Calculated properties

| Compound | Symmetry | Functional | Remark | Result |
|---|---|---|---|---|
| tetragonal lead rhodium titanium oxide Pb16RhTi15O48 | I4mm | r²SCAN | the magnetic order is undecided | site magnetic moment (max.) 0.42 μB; magnetisation μ_0M 0.01 T; energy of the lowest non-ferromagnetic order relative to the ferromagnetic state 0.0 meV per magnetic atom |
| hexagonal Mn-Zn compound MnZn5 | P-62m | r²SCAN | the magnetic order is undecided | site magnetic moment (max.) 3.86 μB; magnetisation μ_0M 0.52 T; magnitude of the spin polarisation P at the Fermi energy 46 %; energy of the lowest non-ferromagnetic order relative to the ferromagnetic state 1 meV per magnetic atom |
| orthorhombic Ba-Ir-Pd compound Ba6IrPd2 | Pnnm | r²SCAN | the magnetic order is undecided | site magnetic moment (max.) 0.01 μB; magnetisation μ_0M 0.01 T; magnitude of the spin polarisation P at the Fermi energy 25 % |
| tetragonal Sc-Mg-In compound Sc3MgIn | I4mm | r²SCAN+rVV10 | - | site magnetic moment (max.) 0.42 μB; magnetisation μ_0M 0.10 T; magnitude of the spin polarisation P at the Fermi energy 8 % |
| trigonal bismuth iridium oxide BiIr2O6 | P-31m | r²SCAN+rVV10 | - | site magnetic moment (max.) 0.54 μB; magnetisation μ_0M 0.00 T; energy of the lowest non-ferromagnetic order relative to the ferromagnetic state -22 meV per magnetic atom |
| monoclinic nickel chromium telluride NiCrTe2 | P21/c | r²SCAN+rVV10 | - | site magnetic moment (max.) 3.10 μB; magnetisation μ_0M 0.00 T; magnitude of the spin polarisation P at the Fermi energy 0.00 %; energy of the lowest non-ferromagnetic order relative to the ferromagnetic state -44 meV per magnetic atom |
| Sc15CrC8 | P3m1 | r²SCAN | - | site magnetic moment (max.) 2.74 μB; magnetisation μ_0M 0.11 T; magnitude of the spin polarisation P at the Fermi energy 24 %; energy of the lowest non-ferromagnetic order relative to the ferromagnetic state 64 meV per magnetic atom |
| cubic iron silicide Fe13Si3 | Pm-3m | r²SCAN | - | site magnetic moment (max.) 2.85 μB; magnetisation μ_0M 2.00 T; magnitude of the spin polarisation P at the Fermi energy 51 %; energy of the lowest non-ferromagnetic order relative to the ferromagnetic state 95 meV per magnetic atom |
| Ba3Ir2O7 | I4/mmm | r²SCAN | - | site magnetic moment (max.) 0.36 μB; magnetisation μ_0M 0.00 T; magnitude of the spin polarisation P at the Fermi energy 0.00 %; energy of the lowest non-ferromagnetic order relative to the ferromagnetic state -6 meV per magnetic atom |
| cubic Mn-Co compound MnCo7 | Fm-3m | r²SCAN | - | site magnetic moment (max.) 3.31 μB; magnetisation μ_0M 2.07 T; magnitude of the spin polarisation P at the Fermi energy 56 %; energy of the lowest non-ferromagnetic order relative to the ferromagnetic state 125 meV per magnetic atom |
| monoclinic calcium praseodymium niobium oxide CaPr7Nb8O32 | C2 | r²SCAN | 4f moments left out; the magnetic order is undecided | site magnetic moment (max.) 0.06 μB; magnetisation μ_0M 0.01 T |
| cubic rubidium neptunium oxide RbNpO3 | Pm-3m | r²SCAN+rVV10 | - | site magnetic moment (max.) 1.83 μB; magnetisation μ_0M 0.00 T |